[scalar-relativistic CCSD(T)] free pair of neutral nitrogen and rubidium atoms, lowest-lying state found, measured from the free-atom dissociation limit (remark: not checked against measurements): potential energy of interaction with the atoms 0.45 Å apart = 764.6 eV, potential energy of interaction with the atoms 0.5 Å apart = 568.5 eV, potential energy of interaction with the atoms 0.6 Å apart = 333.9 eV, potential energy of interaction with the atoms 0.7 Å apart = 203.1 eV, potential energy of interaction with the atoms 0.8 Å apart = 122.6 eV, potential energy of interaction with the atoms 0.9 Å apart = 73.15 eV
[r2SCAN+rVV10 on rescaled PBEsol geometries] NiSi2, B step (close-packed, with a triangular microfacet) on the (111) surface, fluorite structure, unreconstructed, terrace ending in a whole Si-Ni-Si layer, one layer high, from the vicinal (221) surface with terraces 11.0 Å wide, third lowest-energy edge termination in PBEsol at midway chemical potentials, whose least coordinated atom is Si with 4 neighbours, with 1 more Si atom per period than the crystal and its terraces would have (remark: this method missed its lab check): step energy per repeat unit at the midpoint of the pure-element chemical potential limits = 1008 meV, step energy per unit length at chemical potentials midway between the pure-element limits = 265.3 meV/Å, E_step per period (Ni-rich, μ_Ni = μ of pure Ni) = 1280 meV, E_step per period (Si-rich, μ_Si = μ of pure Si) = 737 meV